| compound | symmetry | system | functional | remark | result |
|---|---|---|---|---|---|
| ordered Si0.125Ge0.875 | Amm2, orthorhombic | -1% uniaxial deformation along [010] | Tersoff (force field) | - | lowest optical phonon at the zone centre (negative if imaginary) 109.6 cm⁻¹ |
| GaSe (gallium monoselenide) | - | isolated sheet, +0.8% in-plane biaxial strain | PET-MAD-S 1.6 (machine-learned potential) | - | lowest optical phonon at the zone centre (negative if imaginary) 53.21 cm⁻¹ |
| ordered Hf0.2Ti0.8N | I4/m, tetragonal | - | GFN1-xTB (tight binding) | - | lowest optical phonon at the zone centre (negative if imaginary) 151.5 cm⁻¹ |
| MoSe2 (molybdenum(IV) selenide) | - | isolated sheet, +0.5% in-plane biaxial strain | CHGNet 0.3.0 (machine-learned potential) | - | lowest optical phonon at the zone centre (negative if imaginary) 118.6 cm⁻¹ |
| ordered Ge0.25Si0.75 | P-4m2, tetragonal | -4.5% isotropic strain within the (001) plane | Tersoff (force field) | - | lowest optical phonon at the zone centre (negative if imaginary) 210.9 cm⁻¹ |
| ordered Sc0.6Ga0.2Al0.2N | Cm, monoclinic | - | PET-OMAD-S (machine-learned potential) | - | lowest optical phonon at the zone centre (negative if imaginary) 110.6 cm⁻¹ |
| InYLiP2 | Pmmm, orthorhombic | - | PBEsol | - | lowest optical phonon at the zone centre (negative if imaginary) 48.92 cm⁻¹ |
| CuAl2 | P-3m1, trigonal | [1-100] axis strained by +1.5%, remaining dimensions unchanged | PET-MAD-S 1.6 (machine-learned potential) | - | lowest optical phonon at the zone centre (negative if imaginary) 153.6 cm⁻¹ |
| TiPb2SiO6 | Fm-3m, cubic | - | MACE-MPA-0 (machine-learned potential) | - | lowest optical phonon at the zone centre (negative if imaginary) 50.75 cm⁻¹ |
| Ga3AsSb2 | I-4m2 | -1.2% uniaxial strain along [001] | MACE-MPA-0+D3(BJ) (machine-learned potential) | - | lowest optical phonon at the zone centre (negative if imaginary) 53.75 cm⁻¹ |
| 1T-TiS2 | P-3m1 | - | GFN1-xTB (tight binding) | doubtful: it relaxed to a cell whose proportions differ from the given one's by over 8% | lowest optical phonon at the zone centre (negative if imaginary) 224.1 cm⁻¹ |
| TiLuTeO6 | P312, trigonal | - | MACE-MPA-0 (machine-learned potential) | - | lowest optical phonon at the zone centre (negative if imaginary) 89.44 cm⁻¹ |
| CaHCl | P4/nmm | - | PBE | - | lowest optical phonon at the zone centre (negative if imaginary) 105.8 cm⁻¹; mean electronic relative permittivity 3.465; long-wavelength refractive index (mean over directions) 1.861 |
| LuGaAl2O6 | Cm | - | PBEsol | - | lowest optical phonon at the zone centre (negative if imaginary) 88.12 cm⁻¹ |
| ordered Ga0.5Al0.5P0.5Sb0.5 | P3m1, trigonal | - | PET-OMat-S (machine-learned potential) | - | lowest optical phonon at the zone centre (negative if imaginary) 62.42 cm⁻¹ |
| ordered Zn0.25Cd0.75Te | P-43m, cubic | - | MACE-MPA-0 (machine-learned potential) | - | lowest optical phonon at the zone centre (negative if imaginary) 32.65 cm⁻¹ |